Simulation summary

## GaAl<sub>4</sub>P<sub>4</sub>As [R3m], P = 6 GPa
r²SCAN results
softest optical mode frequency at q = 0 (negative if unstable): 58.32 cm⁻¹
average electronic part of the relative permittivity: 7.797
n<sub>avg</sub> (long-wavelength limit, mean over directions): 2.792
birefringence Δn (n<sub>e</sub> − n<sub>o</sub>): -0.005

## SiGe [Pmma], +5.4% [010]/[100] shear strain
MACE-MPA-0 (machine-learned potential) results
softest optical mode frequency at q = 0 (negative if unstable): 106.6 cm⁻¹